Calculated properties

With PBE+D3(BJ), we obtain for a freestanding sheet of Sb₂S₃ [Pnma] (2 monolayers) a m_e* of 0.27 m_0.